{"compound": "wurtzite GaN", "space_group": "P63mc", "system": "As on N's site next to Mn on Ga's site, charge -1, spin 5/2, about C3v symmetry, nucleus: Ga with 4 N at 1.90 to 1.99 Å, 2.84 Å from the atom with the most spin, mean of 3 alike", "method": "HSE06 hybrid DFT", "⁶⁹Ga quadrupolar coupling constant CQ [MHz]": 9.64, "η": 0.50, "atomic spin population (Voronoi partitioning) [electrons]": 0.007, "Np↑ − Np↓ in the atom's PAW sphere [electrons]": -0.002, "d contribution to the site's PAW-sphere spin magnetisation [electrons]": 0.004}